crystal  symmetry  case  functional  remark  result
β-silicon nitride  -  point defect K_Si, best-case growth conditions for incorporation, μ_K = -0.47 eV and μ_Si = -1.6 eV with the elemental standard states as zero  r²SCAN with HSE06 band edges + a polaron self-interaction correction  not converged with the cell's size; not checked against measurements  formation energy at the VBM for charge state -2 11.94 eV; formation energy for EF in the middle of the band gap 6.17 eV
rhombohedral PZT 50/50  No. 160  point defect Cl_O, on the 9b site with 1 Ti + 1 Zr neighbours at a mean 2.05 Å, with chemical potentials relative to the elements of 0 eV for Cl and 0 eV for O  r²SCAN with HSE06 band edges  not converged with the cell's size; not checked against measurements  formation energy at the VBM for charge state +1 0.16 eV; formation energy for EF in the middle of the band gap 2.10 eV
tetragonal zirconium dioxide  No. 137  point defect C_Zr, best-case growth conditions for incorporation, μ_C = -1.89 eV and μ_Zr = -8.96 eV with the elemental standard states as zero  r²SCAN with HSE06 band edges  an unsure finite-size correction; not checked against measurements  formation energy at the VBM for charge state -4 20.22 eV
orthorhombic silicon carbodiimide nitride  No. 41  point defect Al_i, with Δμ_Al = -3.26 eV relative to the elemental phase  r²SCAN with HSE06 band edges  a lower state may be missing; the host itself is unstable; the chemical potentials are unsure; not checked against measurements  formation energy at the VBM for charge state +1 2.77 eV; formation energy at the VBM for charge state 0 5.31 eV; formation energy at the VBM for charge state -1 8.68 eV; formation energy at the VBM for charge state -2 13.58 eV; formation energy for EF in the middle of the band gap 5.31 eV
tetragonal tin monoxide  -  point defect Zr_Sn, best-case growth conditions for incorporation, μ_Zr = -5.56 eV and μ_Sn = 0 eV with the elemental standard states as zero  r²SCAN+rVV10 with HSE06 band edges  an unsure finite-size correction; the defect may not keep this charge in a larger cell; not checked against measurements  formation energy at the VBM for charge state +2 3.15 eV
CuAu-I GaAlAs2  -  point defect Cd_Ga, atomically ordered alloy, growth limit most favourable to defect formation, cadmium and gallium chemical potentials of -0.23 and -0.8 eV, respectively, measured from the elements  r²SCAN with HSE06 band edges  not checked against measurements  formation energy at the VBM for charge state -1 1.15 eV; formation energy for EF in the middle of the band gap 0.22 eV
CdI2-type hafnium disulfide  -  point defect W_Hf, best-case growth conditions for incorporation, μ_W = 0 eV and μ_Hf = -2.67 eV with the elemental standard states as zero  r²SCAN+rVV10 with HSE06 band edges  not checked against measurements  formation energy at the VBM for charge state +2 0.50 eV; formation energy at the VBM for charge state +1 1.05 eV; formation energy at the VBM for charge state 0 1.85 eV; formation energy at the VBM for charge state -1 2.96 eV; formation energy at the VBM for charge state -2 5.24 eV; formation energy for EF in the middle of the band gap 1.85 eV
rhombohedral yttrium oxyfluoride  No. 166  point defect Mo_i, best-case growth conditions for incorporation, μ_Mo = 0 eV with the elemental standard state as zero  r²SCAN with HSE06 band edges  a lower state may be missing; an unsure finite-size correction; not checked against measurements  formation energy at the VBM for charge state +5 -7.34 eV; formation energy at the VBM for charge state +4 -6.45 eV; formation energy at the VBM for charge state +3 -4.57 eV
4H-silicon carbide  -  point defect Re_C, Wyckoff site 2a, coordination number 4 with Si ligands, mean distance 1.89 Å, each chemical potential equal to the energy per atom of the pure element  HSE06 hybrid DFT  a hybrid suits this metal reservoir poorly; not checked against measurements  formation energy at the VBM for charge state -1 10.35 eV
aluminum antimonide  -  point defect Ru_i, best-case growth conditions for incorporation, μ_Ru = -1.3 eV with the elemental standard state as zero  r²SCAN+rVV10 with HSE06 band edges  a lower state may be missing; not checked against measurements  formation energy at the VBM for charge state +2 2.67 eV; formation energy at the VBM for charge state +1 2.75 eV; formation energy at the VBM for charge state 0 3.16 eV; formation energy at the VBM for charge state -1 4.75 eV; formation energy at the VBM for charge state -2 6.17 eV; formation energy at the VBM for charge state -3 8.47 eV
Si2ON2  Cmc21  Cd on Si's site, in the growth that favours it most, with chemical potentials relative to the elements of 0 eV for Cd and -1.69 eV for Si  r²SCAN with HSE06 band edges + a polaron self-interaction correction  not converged with the cell's size; not checked against measurements  formation energy at the VBM for charge state -1 8.83 eV
magnesium oxide  -  point defect Nb_Mg, best-case growth conditions for incorporation, μ_Nb = 0 eV and μ_Mg = -1.46 eV with the elemental standard states as zero  r²SCAN with HSE06 band edges  not checked against measurements  formation energy at the VBM for charge state +2 -5.44 eV; formation energy at the VBM for charge state +1 -1.76 eV; formation energy at the VBM for charge state 0 2.90 eV; formation energy for EF in the middle of the band gap 1.10 eV